DFT results

Formula  Theory  Shortest bond from adsorbate O to surface Al [Å]  Shortest bond from adsorbate C to surface Al [Å]  Longest O-C bond length within the adsorbate [Å]  Longest C-C bond length within the adsorbate [Å]  Longest C-F bond length within the adsorbate [Å]
CF2C(OH)CHC(CF3)OH adsorbed on Al/Cu-terminated η2-CuAl(001) (axes b < c < a)  rev-vdW-DF2  1.94  2.09  1.47  1.52  1.40